Calculated properties

## Rb$_4$U$_3$O$_{10}$ [Cmmm]
r2SCAN+U results
E(VB) − E(VB−1) in the spin channel of the valence-band maximum: 0.00 eV
energy distance to the opposite-spin VBM: 0.47 eV

## La$_3$YO [Pm-3m]
r2SCAN+rVV10 results
unscreened free-carrier plasma energy ħω_p: 4.09 eV
lowest bulk plasmon energy: 6.75 eV
plasmonic FOM (−Re ε/Im ε) at 633 nm: 0.81
percentage of solar radiation absorbed by an opaque slab: 31 %
light transmittance τ$_v$ of a 10 nm layer: 27 %
avg. Im ε$_{inter}$ for λ from 800 to 2500 nm: 40